r2SCAN meta-GGA predicts that orthorhombic ZnGeN2 (Ima2, #46) has an energy of formation of 0.13 eV/atom.
DFT (PBEsol) predicts that LiAgSe (P4/nmm) (+1% biaxial strain in the (001) plane) has an energy relative to the unstrained cell of 0.925 meV/atom and a mean in-plane stress, positive in tension of 0.828 GPa.
DFT (PBEsol) predicts that CdHgSTe (P3m1) (remark: without LO-TO splitting) has a top optical phonon of 256 cm-1.
DFT (PBE) predicts that orthorhombic ZrTiN (Cmmm, #65) (-1% uniaxial strain along [010]) has a longest distance from N to its first shell of neighbours of 2.240 Å and a mean transverse strain of 0.240 %.